1. SrPd2Bi2 [P4/nmm, No. 129], (1 0 0) surface: r²SCAN surface energy γ 0.6 J/m^2
2. TiVAl2 [I4/mmm, No. 139], (1 0 0) surface: r²SCAN surface energy γ 1.8 J/m^2
3. Mg2Ti3Ga2C2 [P-3m1], (0001) surface: r²SCAN surface energy γ 0.5 J/m^2
4. Y4GaO6(AsO4) [Cc, No. 9], (2 0 -1) surface: r²SCAN surface energy γ 1.1 J/m^2
5. Ca2Th3Hf5N10 [C2/m], (100) surface: r²SCAN surface energy γ 1.3 J/m^2
6. ZrTe [R-3m], (0001) surface: r²SCAN surface energy γ 0.1 J/m^2
7. TaPd2 [Cmcm, No. 63], (0 1 0) surface: r²SCAN surface energy γ 1.9 J/m^2
8. Zn2PH2F3 [Pmmn, No. 59], (0 0 1) surface: r²SCAN surface energy γ 0.1 J/m^2
9. Ca9Y2O12 [P-3m1], (02-21) surface: r²SCAN (remark: may be polar) surface energy γ 1.2 J/m^2
10. Ta3Be2Si [Fddd], (010) surface: r²SCAN surface energy γ 2.8 J/m^2
11. Mg2HfO4 [P4122, No. 91], (2 1 0) surface: r²SCAN+rVV10 surface energy γ 1.8 J/m^2
12. ZnBeSnSiN4 [Pc, No. 7], (1 0 0) surface: r²SCAN surface energy γ 2.0 J/m^2
13. zinc hexathiohypodiphosphate (Zn2P2S6) [P-1, No. 2], (0 1 -2) surface: r²SCAN surface energy γ 0.1 J/m^2
14. Hf2Pt2SnGe [Pmn21, No. 31], (0 1 0) surface: r²SCAN+rVV10 surface energy γ 1.7 J/m^2
15. Ga4SnGeS2 [I-4], (100) surface: r²SCAN surface energy γ 0.6 J/m^2
16. CaNiGa [P4/nmm, No. 129], (0 0 1) surface, no spin: PBEsol surface energy γ 0.5 J/m^2
17. SrCaAgIO6 [Pc, No. 7], (0 1 1) surface: r²SCAN (remark: may be polar) surface energy γ 0.9 J/m^2
18. W2SiB2 [Pmmn, No. 59], (1 1 1) surface: r²SCAN surface energy γ 1.6 J/m^2
19. Ca2GaAlO5 [Ima2, No. 46], (2 1 1) surface: r²SCAN surface energy γ 1.5 J/m^2
20. Zn7MnV16O48 [C2/m], (001) surface: r²SCAN surface energy γ 0.7 J/m^2
21. MgNiIn [F-43m, No. 216], (1 1 1) surface, no spin: r²SCAN surface energy γ 0.9 J/m^2
22. Li4SrMg4 [I4/mmm, No. 139], (3 1 0) surface: r²SCAN surface energy γ 0.5 J/m^2
23. LaCrSi2 [Cmcm], (010) surface: r²SCAN surface energy γ 1.4 J/m^2
24. antifluorite Rh2As, (1 1 1) surface: r²SCAN surface energy γ 1.6 J/m^2
25. Ca7SnTe8F48 [R3m, No. 160], (01-12) surface: r²SCAN (remark: perhaps lowered by a distortion) surface energy γ 0.2 J/m^2
26. Y3Ni2 [C2/m], (10-1) surface: r²SCAN surface energy γ 1.0 J/m^2
27. Sr3GeO [Pnma, No. 62], (1 0 0) surface: r²SCAN surface energy γ 0.6 J/m^2
28. ZnNiSi2O6 [C2/c, No. 15], (1 1 0) surface: r²SCAN+U surface energy γ 0.9 J/m^2
29. Ni3ZnGa2 [P6/mmm, No. 191], (20-21) surface, no spin: r²SCAN surface energy γ 1.6 J/m^2
30. tungsten(IV) oxide (WO2) [Pna21, No. 33], (1 0 0) surface: r²SCAN+U surface energy γ 1.9 J/m^2
31. Cu13Ta3Nb9O36 [P1], (010) surface: r²SCAN surface energy γ 0.7 J/m^2
32. Mg2HfSn2Se8 [P43], (201) surface: r²SCAN+rVV10 (remark: perhaps lowered by a distortion) surface energy γ 0.5 J/m^2